Computed values

With RPBE, we obtain for Si dangling bond back-bonded to two Si and one O near the Al2O3/Si(001) interface (0.6 Å into the Si from interface 2, the lower (001) face of Si against Al2O3, total charge 0, reaction: Si• + HF → Si-F + H) (remark: one path at one site in one model; the released atom ends up bonded, not free; an end point may not be fully relaxed; not checked against measurements) a FS energy referenced to the separated reactants, neutral dangling bond and gas-phase HF of -0.41 eV.

With RPBE, we obtain for a Si dangling bond (backed by two Si and one Ge, a centre of the Pb family) near the interface of SiO2 on Si0.5Ge0.5(001) strained to the silicon lattice (0.9 Å into the Si0.5Ge0.5 from interface 1, total charge 0, reaction: Si• + HF → Si-F + H) (remark: one path at one site in one model; the released atom ends up bonded, not free; an end point may not be fully relaxed; the path dips below its end; not checked against measurements) a FS energy referenced to the separated reactants, neutral dangling bond and gas-phase HF of 0.17 eV.